{"compound": "RhNiHg2", "space_group": "P4/mmm, no. 123", "method": "MACE-MPA-0 (machine-learned potential)", "remark": "doubtful: it relaxed to a cell whose proportions differ from the given one's by over 8%", "volume per atom [Å³ per atom]": 16.7}
{"compound": "Ga2NSb", "space_group": "Pmc21, no. 26", "system": "at 2 GPa", "method": "HSEsol+SOC", "volume per atom [Å³ per atom]": 17.8}
{"compound": "Cr3CoSn2", "space_group": "P4mm", "method": "LDA", "remark": "doubtful", "volume per atom [Å³ per atom]": 13.5}
{"compound": "InBiTa2O8", "space_group": "P-1, no. 2", "system": "+0.8% biaxial strain in the (001) plane", "method": "MACE-MPA-0 (machine-learned potential)", "volume per atom [Å³ per atom]": 13.3}